- bare W(110), dichlorobis(cyclopentadienyl)hafnium adsorbed on a full inhibitor layer of acetic acid (bound by AcOH → C2H3O2* + ½ H2; 7.4 per nm²), 1.48 nm² cell, gas at 10 Pa: transition-state theory on optB88-vdW//r²SCAN+rVV10 (remark: not checked against measurements; with estimated vibrations) log10 of the equilibrium fractional coverage by the intact molecule, ignoring reactions (250 °C) -8.3
- amorphous WO3 slab with a surface OH density of 4.1 per nm², modeling the native oxide on tungsten, pyridine adsorbed, cell footprint 1.46 nm², gas pressure set to 10 Pa: transition-state theory on ωB97M-V//r²SCAN+rVV10 (remark: not checked against measurements; one patch of a glass that a learned potential made) log10 of the equilibrium fractional coverage by the intact molecule, ignoring reactions (250 °C) -3.0
- Si(100)-(2×1), with one H on each dimer atom, SiH3(NSi2H6) adsorbed, 1.18 nm² cell, gas at 10 Pa: transition-state theory on rev-vdW-DF2//r²SCAN+rVV10 (remark: not checked against measurements) log10 of the equilibrium fractional coverage by the intact molecule, ignoring reactions (250 °C) -9.4
- TiN(111), with a full layer of O in the places of the next N, and H on one O in three, carrying the product of Mo(CO)6 → Mo(CO)5* + CO, H2 adsorbed, 0.93 nm² cell, gas at 10 Pa: transition-state theory on r²SCAN+rVV10 (remark: not checked against measurements; the precursor's own reaction is doubtful) log10 of the equilibrium fractional coverage by the intact molecule, ignoring reactions (250 °C) -7.8
- methylated amorphous SiO2 (a model of SiOCH), with 2.8 Si-CH3 and 1.4 OH per nm², SiH3(NSi2H6) adsorbed, 1.45 nm² cell, gas at 10 Pa: transition-state theory on r²SCAN+rVV10 (remark: not checked against measurements; one patch of a glass that a learned potential made; the slab may have a lower form) log10 of the equilibrium fractional coverage by the intact molecule, ignoring reactions (250 °C) -8.3
- a-Si2N2O (NH2: 1.7 nm⁻², OH: 3.4 nm⁻², NH: 3.4 nm⁻²), MoF6 adsorbed, cell footprint 1.18 nm², gas pressure set to 10 Pa: transition-state theory on optB88-vdW//r²SCAN+rVV10 (remark: not checked against measurements; includes a surface proton's move; one patch of a glass that a learned potential made; the slab has a lower form) log10 of the equilibrium fractional coverage by the intact molecule, ignoring reactions (250 °C) -4.0
- clean Cu(111) surface, tricarbonyl(2,3-dimethylbutadiene)ruthenium adsorbed on a full inhibitor layer of acetylacetone (enol) (bound by Hacac → C5H7O2* + ½ H2; 2.7 per nm²), less one molecule per cell,, cell footprint 1.48 nm², gas pressure set to 10 Pa: transition-state theory on rev-vdW-DF2//r²SCAN+rVV10 (remark: not checked against measurements; the inhibitors move aside, over an unknown barrier; with estimated vibrations) log10 of the equilibrium fractional coverage by the intact molecule, ignoring reactions (250 °C) -7.6
- amorphous Al2O3 with 7.2 OH/nm², WF6 adsorbed, cell footprint 1.11 nm², gas pressure set to 10 Pa: transition-state theory on rev-vdW-DF2//r²SCAN+rVV10 (remark: not checked against measurements; includes a surface proton's move; one patch of a glass that a learned potential made; the slab has a lower form) log10 of the equilibrium fractional coverage by the intact molecule, ignoring reactions (250 °C) -2.1
- clean Ru(0001) surface, HfCl4 adsorbed on a full inhibitor layer of acetylacetone (enol) (bound by Hacac → C5H7O2* + ½ H2; 2.5 per nm²), cell footprint 1.57 nm², gas pressure set to 10 Pa: transition-state theory on optB88-vdW//r²SCAN+rVV10 (remark: not checked against measurements; with estimated vibrations) log10 of the equilibrium fractional coverage by the intact molecule, ignoring reactions (250 °C) -1.9
- amorphous HfO2 with 6.7 OH per nm², tetrakis(ethylmethylamido)hafnium adsorbed on a full inhibitor layer of acetylacetone (enol) (bound by Hacac + OH* → C5H7O2* + H2O; 3.3 per nm²), 1.19 nm² cell, gas at 10 Pa: transition-state theory on rev-vdW-DF2//r²SCAN+rVV10 (remark: not checked against measurements; crowded by its periodic images; one patch of a glass that a learned potential made; with estimated vibrations) log10 of the equilibrium fractional coverage by the intact molecule, ignoring reactions (250 °C) -10.8
- a-Si3N4 with 4.3 NH2/nm² and 4.3 NH/nm², tricarbonyl(trimethylenemethane)ruthenium adsorbed on a full inhibitor layer of butanal (bound by butanal → C4H8O*; 0.9 per nm²), cell footprint 1.16 nm², gas pressure set to 10 Pa: transition-state theory on rev-vdW-DF2//r²SCAN+rVV10 (remark: not checked against measurements; one patch of a glass that a learned potential made; the slab has a lower form; with estimated vibrations) log10 of the equilibrium fractional coverage by the intact molecule, ignoring reactions (250 °C) -8.4
- amorphous TiO2 with 4.1 OH/nm², MoO2Cl2 adsorbed on a full inhibitor layer of ethanol (bound by EtOH + OH* → C2H5O* + H2O; 4.1 per nm²), cell footprint 1.46 nm², gas pressure set to 10 Pa: transition-state theory on optB88-vdW//r²SCAN+rVV10 (remark: not checked against measurements; one patch of a glass that a learned potential made; with estimated vibrations) log10 of the equilibrium fractional coverage by the intact molecule, ignoring reactions (400 °C) -5.8